DFT results

Task: estimate the HSE06 result for a nanosheet of MoSeTe (remark: doubtful).
Answer: VBM depth below vacuum 5.9 eV

Q: What does r2SCAN give for O3SSr (space group P21/m, no. 11)?
A: The computed band gap is 4.9 eV.